Task: estimate the PET-OMat-S (machine-learned potential) result for ordered Sc₀.₄Ga₀.₆N (Imm2, no. 44).
Answer: formation energy per atom -0.93 eV per atom

Q: What does SevenNet-l3i5 (machine-learned potential) give for Zr₂TiSn (P4/mmm, no. 123)?
A: The mean atomic volume is 21.1 A^3/atom.